Calculated properties

At the PBEsol level, the Si2N2O (110) surface (Cmc2_1, #36) (14.1 Å film) shows a surface energy per unit area of 1.95 J/m².
According to MEAM (force field), the (11-20) surface of MnFe2Co (P3m1) (3.7 Å film) (remark: doubtful: the cells may differ in a second way, such as a distortion that only some of them made, so their differences needn't come from the stated change) has a surface energy per unit area of 2.13 J/m².
At the PBE level, the (11-20) surface of LiPt (P-6m2) (8.3 Å film) shows a surface energy per unit area of 1.50 J/m².
According to PBEsol, the YBiO2Te (100) surface (I4mm, #107) (7.8 Å film) (remark: doubtful: it includes the strain energy of another functional's geometry) has a surface energy per unit area of 0.99 J/m².